Simulation summary

## gaseous Li(allyl), name: (allyl)lithium
G0W0@ωB97X-D3(BJ)//ωB97X-D3(BJ) results
binding energy of occupied level 1, counted from the highest, with levels of like energy grouped: 6.9 eV

## gaseous TiCpH2, name: (cyclopentadienyl)dihydridotitanium
G0W0@ωB97X-D3(BJ)//ωB97X-D3(BJ) results
remark: not checked against measurements
binding energy of occupied level 1, counted from the highest, with levels of like energy grouped: 7.8 eV
binding energy of occupied level 2, counted from the highest, with levels of like energy grouped: 9.6 eV
binding energy of occupied level 3, counted from the highest, with levels of like energy grouped: 9.6 eV
binding energy of occupied level 4, counted from the highest, with levels of like energy grouped: 9.7 eV
binding energy of occupied level 5, counted from the highest, with levels of like energy grouped: 9.8 eV
binding energy of occupied level 6, counted from the highest, with levels of like energy grouped: 10.3 eV

## gaseous TaCl5, name: tantalum pentachloride
G0W0@ωB97X-D3(BJ)//ωB97X-D3(BJ) results
remark: not checked against measurements
binding energy of occupied level 1, counted from the highest, with levels of like energy grouped: 11.5 eV
binding energy of occupied level 2, counted from the highest, with levels of like energy grouped: 11.9 eV
binding energy of occupied level 3, counted from the highest, with levels of like energy grouped: 12.5 eV
binding energy of occupied level 4, counted from the highest, with levels of like energy grouped: 13.3 eV
binding energy of occupied level 5, counted from the highest, with levels of like energy grouped: 14.1 eV
binding energy of occupied level 6, counted from the highest, with levels of like energy grouped: 14.4 eV

## gaseous GeH(OH), name: hydrido(hydroxo)germanium
G0W0@ωB97X-D3(BJ)//ωB97X-D3(BJ) results
binding energy of occupied level 1, counted from the highest, with levels of like energy grouped: 9.4 eV
binding energy of occupied level 2, counted from the highest, with levels of like energy grouped: 12.3 eV
binding energy of occupied level 3, counted from the highest, with levels of like energy grouped: 12.9 eV
binding energy of occupied level 4, counted from the highest, with levels of like energy grouped: 15.0 eV
binding energy of occupied level 5, counted from the highest, with levels of like energy grouped: 18.3 eV

## gaseous MePO3H2, name: methylphosphonic acid
G0W0@ωB97X-D3(BJ)//ωB97X-D3(BJ) results
binding energy of occupied level 1, counted from the highest, with levels of like energy grouped: 11.3 eV
binding energy of occupied level 2, counted from the highest, with levels of like energy grouped: 12.9 eV
binding energy of occupied level 3, counted from the highest, with levels of like energy grouped: 13.2 eV
binding energy of occupied level 4, counted from the highest, with levels of like energy grouped: 13.5 eV
binding energy of occupied level 5, counted from the highest, with levels of like energy grouped: 15.1 eV
binding energy of occupied level 6, counted from the highest, with levels of like energy grouped: 15.1 eV